Calculated properties

* LaLuRu2O6 (R3): HSE03 maximum spin magnetic moment on a single atom 0.848 Bohr magnetons
* Al1 Co1 Mn2 (F-43m, No. 216): PBEsol+SOC maximum spin magnetic moment on a single atom 3.049 Bohr magnetons, largest orbital moment magnitude on any atom 0.059 Bohr magnetons
* Mo1 O6 V2 (P-31m, No. 162), lattice parameters set to Ta2MoO6 values: DFT (r2SCAN) (remark: doubtful) maximum spin magnetic moment on a single atom 1.424 Bohr magnetons
* Cl2 F1 H1 K1 V1 (Pmmm, No. 47): hybrid DFT (HSE06) maximum spin magnetic moment on a single atom 1.907 Bohr magnetons
* F5 Ga1 Ni1 (Immm, No. 71), lattice parameters set to ZnGaF5 values: hybrid DFT (HSE06) maximum spin magnetic moment on a single atom 1.833 Bohr magnetons
* Rb2NaFeBr6 (Fm-3m), on the lattice of Cs2NaFeBr6: PBEsol+SOC maximum spin magnetic moment on a single atom 3.768 Bohr magnetons, largest orbital moment magnitude on any atom 0.066 Bohr magnetons
* Co1 F6 Y1 (R-3, No. 148): hybrid DFT (HSE06) maximum spin magnetic moment on a single atom 3.340 Bohr magnetons
* Cl6 In1 K1 Ti1 Tl1 (R3, No. 146), biaxial ε∥ = +1%, (11-20) plane: hybrid DFT (HSE06) maximum spin magnetic moment on a single atom 0.878 Bohr magnetons, energy relative to the unstrained structure -0.513 meV per atom, mean biaxial stress (tension positive) 0.162 GPa
* Cs2 Fe1 I6 Na1 (P-3m1, No. 164): DFT (LDA) maximum spin magnetic moment on a single atom 3.409 Bohr magnetons, density of electronic states g(E) within roughly 0.2 eV on either side of the Fermi level 0.845 states/eV per atom, degree of spin polarisation around EF -41.94 %
* MgNi2O4 (Cmcm): hybrid DFT (HSE06) maximum spin magnetic moment on a single atom 0.962 Bohr magnetons
* Cu5 O12 V4 (C2/c, No. 15): hybrid DFT (HSE06) (remark: doubtful) maximum spin magnetic moment on a single atom 1.110 Bohr magnetons
* cubic CaVO3: SCAN (remark: doubtful) maximum spin magnetic moment on a single atom 0.956 Bohr magnetons
* CrOCl, sheet, +1% uniaxial strain in its plane, at right angles to a shortest lattice vector, other dimensions held: hybrid DFT (HSE06) maximum spin magnetic moment on a single atom 2.913 Bohr magnetons
* C4H12Br4FeP (F-43m), -1% biaxial strain in the (001) plane: rVV10 maximum spin magnetic moment on a single atom 3.671 Bohr magnetons, energy relative to the unstrained structure 0.188 meV per atom, mean biaxial stress (tension positive) -0.207 GPa
* Cr2 O8 Sr3 (R-3m, No. 166), uniaxial [0001] strain of +1.5%, laterally clamped: DFT (PBEsol) (remark: doubtful: differences from other cells or methods may come from unequal k-meshes, smearings or other settings) maximum spin magnetic moment on a single atom 0.722 Bohr magnetons
* CrSiO3 (Pmma), spins up-up-down: optB86b-vdW+U maximum spin magnetic moment on a single atom 3.710 Bohr magnetons, total energy with respect to the solution started from parallel spins -36.89 meV per Cr atom
* Fe2 N1 S3 (Cc, No. 9): HSE12s maximum spin magnetic moment on a single atom 1.149 Bohr magnetons
* Ba2 Mn1 S6 U1 (Fm-3m, No. 225), uniaxial [110] strain of +1.5%, laterally clamped: DFT (PBEsol) maximum spin magnetic moment on a single atom 3.678 Bohr magnetons, energy relative to the unstrained structure 1.679 meV per atom, uniaxial stress (tension positive) 1.484 GPa
* Cl6 Cs1 Mn1 Y1 (P-31m, No. 162): BEEF-vdW maximum spin magnetic moment on a single atom 4.486 Bohr magnetons
* C10H24N2NiO6 (C2, No. 5), pressure: 2 GPa: SCAN maximum spin magnetic moment on a single atom 1.676 Bohr magnetons
* Dy2O3 (P-3m1): hybrid DFT (HSE06) maximum spin magnetic moment on a single atom 4.913 Bohr magnetons
* Cl6 Cs2 Pu1 (P-3m1, No. 164): DFT (PBEsol) maximum spin magnetic moment on a single atom 3.954 Bohr magnetons
* Ca1 Fe1 O6 Sb2 (R3, No. 146), lattice parameters set to CaFeBi2O6 values: DFT (PBEsol) maximum spin magnetic moment on a single atom 3.669 Bohr magnetons
* Cu1 In1 Mn2 S4 (I-42m, No. 121), lattice parameters set to CuMn2InSe4 values: r2SCAN+rVV10 maximum spin magnetic moment on a single atom 4.429 Bohr magnetons